Task: estimate the PBE0-D3(BJ) result for the gas-phase reaction MoCl5(NCMe) → MoCl5 + MeCN (NCMe: acetonitrile).
Answer: Mo-N distance to the leaving ligand in the reactant 2.219 Å, total Wiberg-Mayer bond order to the leaving ligand 0.33, relaxed force constant of the bond that breaks 98 N/m, Bader charge on the leaving ligand in the reactant 0.09 e and electronic dissociation energy to unrelaxed fragments 111 kJ/mol

Q: What does PBE0-D3(BJ) give for the gas-phase reaction Mo(NtBu)2(NEtMe)2 → Mo(NtBu)2(NEtMe) + NEtMe?
A: The Mo-N distance to the leaving ligand in the reactant is 1.960 Å, the total Wiberg-Mayer bond order to the leaving ligand is 0.86, the relaxed force constant of the bond that breaks is 330 N/m, the Bader charge on the leaving ligand in the reactant is -0.46 e and the electronic dissociation energy to unrelaxed fragments is 338 kJ/mol.

Q: What does PBE0-D3(BJ) give for the gas-phase reaction Mo(NtBu)2(NEt2)2 → Mo(NtBu)2(NEt2) + NEt2?
A: The Mo-N distance to the leaving ligand in the reactant is 1.970 Å, the total Wiberg-Mayer bond order to the leaving ligand is 0.86, the relaxed force constant of the bond that breaks is 309 N/m, the Bader charge on the leaving ligand in the reactant is -0.46 e and the electronic dissociation energy to unrelaxed fragments is 344 kJ/mol.